| compound | space group | functional | formation energy per atom [eV/atom] |
|---|---|---|---|
| Mn5O8 | C2/m | r²SCAN+U | -1.98 |